Simulation summary

## orthorhombic Hf0.5Zr0.5O2(100)/amorphous SiO2 stack, Zr atom (bonded to 6 O at 2.13 to 2.74 Å; 1.7 Å from the defect's centre; 3.8 Å into the orthorhombic Hf0.5Zr0.5O2 from the interface) at an O vacancy (charge -2; 3.0 Å into the orthorhombic Hf0.5Zr0.5O2 from the interface) in a stack
PBEsol ΔSCF on HSE06 geometries results
remark: atoms' shifts narrowly missed their lab check; one small model of the interface; the alloy is an ordered stand-in
core-level Zr 3d binding-energy shift (relative to the same atom without the defect): -2.01 eV
initial-state part of the Zr 3d shift (relative to the same atom without the defect): -1.03 eV
final-state (screening) part of the Zr 3d shift (relative to the same atom without the defect): -0.98 eV

## monoclinic HfO2 (space group P21/c), S on O's site next to Zr on Hf's site, charge +2, on the O site with 3 Hf at 2.04 to 2.14 Å, atom: Zr with 6 O at 2.03 to 2.28 Å and 1 S at 2.50 Å, part of the defect
r2SCAN ΔSCF results
remark: such values missed their lab check, which had only other elements
core-level Zr 3d binding-energy shift (relative to Zr on Hf's site at charge 0): 0.30 eV
initial-state part of the Zr 3d shift (relative to Zr on Hf's site at charge 0): 0.50 eV
final-state (screening) part of the Zr 3d shift (relative to Zr on Hf's site at charge 0): -0.20 eV